First-principles data

Fe₆Cu₃PdMn₂ (P4/mmm) by r²SCAN => net moment 2.0 μB per atom
rock-salt neptunium monobismuthide by HSE12s => net moment 1.9 μB per atom
Cs₂NaMnH₆ (P3̄m1), parallel spin alignment by HSE06 => net moment 0.2 μB per atom
La3Fe2Ge4 (C2/m), +3.6% shear strain between [100] and [010] by BEEF-vdW => net moment 0.1 μB per atom
MnRuBr₆ (C2/m), biaxial ε_∥ = -2.4%, (010) plane by HSE06 => net moment 0.9 μB per atom
VPd6In (P4/mmm) by PBEsol+SOC => net moment 0.0 μB per atom
ZrTiCoSi₂ (I4̄m2) by PBEsol+SOC => net moment 0.2 μB per atom
Sc₂FeVO₆ (R3), biaxial ε_∥ = -2.4%, (0001) plane by rMS-RPBEl => net moment 0.6 μB per atom